Simulation summary

DFT-LDA predicts that a neutral Ga antisite on the Mg site (Ga_{Mg}) in MgZrGa₆ [P4/mmm] (32 atoms per supercell) has a DOS near EF (about ±0.4 eV) of 0.383 states/eV per atom.